Formula, System, Functional, Remark, Result
amorphous Si3N4 with 4.3 NH2 and 4.3 NH per nm², "etch step (*N)2SiF2 + HCl(g) → (*N)SiClF2 + *NH (HCl breaking the Si-N back bond; once the site has reacted with 1 HF), at the Si that starts bonded to F at 1.59, F at 1.60, N at 1.71 and N at 1.73 Å, whose 1.71 Å bond breaks, 1.16 nm² cell", HSE06-D3(BJ)//r2SCAN+rVV10, "one patch of a glass that a learned potential made; one site of one small amorphous model; the saddle covers only a later part of the step; the saddle may be that of another motion; the surface is metastable, as it has a lower form", "theoretical E_gap (thin slab, incl. surface states, TS) 4.84 eV"
"Cl-Si(100) surface (2×1, 1 Cl on each dimer atom)", "etch step (*O)2(*SiCl)SiCl + Cl2(g) → (*O)2SiCl2 + *SiCl2 (Cl2 breaking the Si-Si dimer bond; O inserted in two of its back bonds), 1.18 nm² cell", HSE06-D3(BJ)//r2SCAN+rVV10, "its k-points omit Γ, so the gap may be too wide", "theoretical gap between the highest occupied and lowest unoccupied levels of the thin slab before reaction, including surface states 2.07 eV; highest occupied orbital energy of the initial slab on the absolute vacuum scale -6.54 eV; pre-reaction lowest unoccupied energy level of the slab with respect to vacuum -4.48 eV; theoretical E_gap (thin slab, incl. surface states, TS) 1.72 eV; theoretical band gap of the thin slab with adsorbed products, including surface states 2.09 eV"
hydroxylated (101) face of α-cristobalite (SiO2) bearing 4.9 Q³ silanols per nm², "etch step (*O)3SiF + H2O(g) → (*O)2SiF(OH) + *OH (H2O breaking the Si-O back bond; biaxially strained by -2%), 1.57 nm² cell", HSE06-D3(BJ)//r2SCAN+rVV10, -, "theoretical gap between the highest occupied and lowest unoccupied levels of the thin slab before reaction, including surface states 7.83 eV; highest occupied orbital energy of the initial slab on the absolute vacuum scale -9.21 eV; pre-reaction lowest unoccupied energy level of the slab with respect to vacuum -1.37 eV; theoretical E_gap (thin slab, incl. surface states, TS) 7.38 eV; theoretical band gap of the thin slab with adsorbed products, including surface states 7.45 eV"
"F-Ge(100) surface (2×1, 1 F on each dimer atom)", "etch step (*Ge)2GeF2 + H(g) → (*Ge)GeHF2 + *Ge• (H• breaking the Ge-Ge back bond; once the site has reacted with 1 F2), 1.28 nm² cell", HSE06-D3(BJ)//r2SCAN+rVV10, "its k-points omit Γ, so the gap may be too wide", "theoretical gap between the highest occupied and lowest unoccupied levels of the thin slab before reaction, including surface states 1.75 eV; highest occupied orbital energy of the initial slab on the absolute vacuum scale -7.62 eV; pre-reaction lowest unoccupied energy level of the slab with respect to vacuum -5.87 eV; theoretical band gap of the thin slab with adsorbed products, including surface states 0.91 eV"